Calculated properties

B3LYP-D4/C-PCM with no outer waters predicts that [Co(C6H4N3)(H2O)5]⁺ dissolved in water (octahedral, quartet, ligand bound by 1 ring N; ligand, in any protonation state: benzotriazole) has a length of the bond between Co and the ring N of the ligand of 2.069 Å, a minimum Co–O(H2O) bond distance of 2.118 Å and a longest Co–O(H2O) bond of 2.155 Å.